Ir in No. 225, crystal surface cut parallel to the (11 9 -1) plane, miscut from (110), without reconstruction by r2SCAN+rVV10 on rescaled PBEsol geometries (remark: not checked against measurements) → work function φ 5.0 eV
Co in P63/mmc, (10-12) surface, unreconstructed, terrace ending in a close pair of planes, vicinal to (10-11), second lowest-energy edge termination in PBEsol, whose least coordinated atom is Co with 7 neighbours by DFT (PBEsol) (remark: not checked against measurements) → work function φ 4.6 eV [observed: Co (phase not stated): work function 5 eV (typical literature value)]
Ta(110) with a top layer of composition Ta0.75Mn0.25 by RPBE (remark: the clean slab's structure differs between functionals; the added element's arrangement is assumed) → work function φ 4.3 eV
Pt(111) with a quarter monolayer of S by RPBE (remark: the added element's arrangement is assumed) → work function φ 5.0 eV